Calculated properties

With DFT-r2SCAN, we obtain for NaScC₂N₄ (space group Pbcn) a distance to the next valence band of 0.00 eV.
Calculations on AuK₅F₈ (space group I4̄) with DFT-r2SCAN yield a distance to the next valence band of 0.00 eV.
With DFT-r2SCAN, we obtain for MnNa₃H₈ (space group I4̄2m) a distance to the next valence band of 2.16 eV.
Calculations on Na₂YCO₃F₃ (space group Pbca) with DFT-r2SCAN yield a distance to the next valence band of 0.00 eV.
Calculations on IrNaK₂F₆ (space group I4/m) with DFT-r2SCAN yield a distance to the next valence band of 0.00 eV.
With r²SCAN+rVV10, we obtain for AlCeTlS₄ (space group P2₁/m) a distance to the next valence band of 0.23 eV.
Calculations on LiK₅Br₆ (space group C2/m) with r²SCAN+rVV10 yield a distance to the next valence band of 0.00 eV.
Calculations on C₂H₁₀CrN₂O₄ (space group P2₁2₁2₁) with r²SCAN+U+rVV10 yield a distance to the next valence band of 0.00 eV.
With r²SCAN+rVV10, we obtain for GeCPH₆Cl₃ (space group P1) a distance to the next valence band of 1.41 eV.
Calculations on Cu2CdSnTe3Se (space group Cm) with r²SCAN+rVV10 yield a distance to the next valence band of 0.00 eV.
With r²SCAN+rVV10, we obtain for Sr₂BaAs₂ (space group P3̄m1) a distance to the next valence band of 0.06 eV.
With DFT-r2SCAN, we obtain for Ir₂ZnSe₄ (space group Fd3̄m) a distance to the next valence band of 0.00 eV.
Calculations on K₆OSe₂ (space group P3̄m1) with r²SCAN+rVV10 yield a distance to the next valence band of 0.00 eV.
Calculations on LiBa2GaO4 (space group P21/m) with DFT-r2SCAN yield a distance to the next valence band of 0.01 eV.
Calculations on SnCaSr (space group Pnma) with DFT-r2SCAN yield a distance to the next valence band of 0.14 eV.
Calculations on C₁₇H₁₇N₃O₂S (space group P2₁) with r²SCAN+rVV10 yield a distance to the next valence band of 0.00 eV.
Calculations on CdSrBaAsP (space group Cmc2₁) with r²SCAN+rVV10 yield a distance to the next valence band of 0.10 eV.
With DFT-r2SCAN, we obtain for osarsite (OsAsS) a distance to the next valence band of 0.00 eV.
Calculations on Cs3H2I (space group P-3m1) with r²SCAN+rVV10 yield a distance to the next valence band of 0.36 eV.
With r²SCAN+rVV10, we obtain for HgC₃NH₄Cl₂ (space group P1̄) a distance to the next valence band of 0.34 eV.
Calculations on PdCa₃Sb₂ (space group Pnma) with r²SCAN+rVV10 yield a distance to the next valence band of 0.00 eV.
Calculations on Na3LaSc2Se6 (space group C2/m) with r²SCAN+rVV10 yield a distance to the next valence band of 0.00 eV.
Calculations on C₂H₆AlCl₃Te (space group Pbcm) with r²SCAN+rVV10 yield a distance to the next valence band of 0.00 eV.
Calculations on ZrTb₂K₂S₆ (space group C2/m) with r²SCAN+rVV10 yield a distance to the next valence band of 0.00 eV.
With r²SCAN+rVV10, we obtain for BiLa₂Tl₃Se₆ (space group C2/m) a distance to the next valence band of 0.87 eV.
With r²SCAN+rVV10, we obtain for C₆H₁₀O₅ (space group C2) a distance to the next valence band of 0.25 eV.
Calculations on InZnLaSe₃ (space group P2₁/m) with r²SCAN+rVV10 yield a distance to the next valence band of 0.15 eV.
Calculations on CdNdPO (space group R3̄m) with DFT-r2SCAN yield a distance to the next valence band of 0.00 eV.
With DFT-r2SCAN, we obtain for Cs₂TiF₆ (cesium hexafluorotitanate(IV)) (space group P3̄m1) a distance to the next valence band of 0.00 eV.
Calculations on AgY₂LiTe₄ (space group P2/m) with r²SCAN+rVV10 yield a distance to the next valence band of 0.01 eV.
With r²SCAN+rVV10, we obtain for NaSbTeSe (space group R3m) a distance to the next valence band of 0.65 eV.
With DFT-r2SCAN, we obtain for ZnAl₂S₄ (zinc aluminum sulfide) (space group P4̄2m) a distance to the next valence band of 0.00 eV.